DFT results

monoclinic zirconium(IV) oxide, nitrogen substitutional on oxygen (NO), 4e Wyckoff site with mixed coordination by zirconium (3) and oxygen (1), ⟨d⟩ = 2.21 Å over all neighbours
functional: DD-RSH-CAM
nearest-neighbor N-Zr distance (charge state -1): 1.99 Å
off-center displacement of N (charge state -1): 0.01 Å

hafnium zirconate (P-1, triclinic), nitrogen interstitial (N_i), ordered phase of the alloy
functional: DD-RSH-CAM
remark: the guest may have taken a host atom's site
nearest-neighbor N-Zr distance (charge state -3): 2.08 Å